Crystal; Symmetry; Method; Enthalpy of formation [eV/atom]; experimental value
TlPd2O3; R-3m; r2SCAN; -0.59; -
NiSc3O6; #164; r2SCAN+U; -2.95; -
Co3In2P4; #26; r2SCAN+rVV10; -0.25; -
Sn3BN5; #10; r2SCAN; -0.12; -
OsSb2O7; #9; r2SCAN+rVV10; -1.30; -
CaSn(CO3)2; #14; r2SCAN; -1.90; -
AgAuCF6; #2; r2SCAN+rVV10; -1.55; -
Rb3Fe2GaO6; P21; r2SCAN; -1.86; -
Ca2NiAg; #12; r2SCAN; -0.19; -
CaCuSn; #194; r2SCAN; -0.44; -
Mg3BiAs2P; #156; r2SCAN+rVV10; -0.54; -
MgTe; Pm-3n; r2SCAN+rVV10; -0.89; MgTe (wurtzite (B4), P63mc): formation enthalpy = -208 kJ/mol (298 K)
Ca3RhBi3; #71; r2SCAN; -0.81; -
Ge2SiP4; #121; r2SCAN+rVV10; -0.04; -
NaCoC; Cmce; r2SCAN; 0.32; -
Ag5SbPON; #4; r2SCAN+rVV10; -0.20; -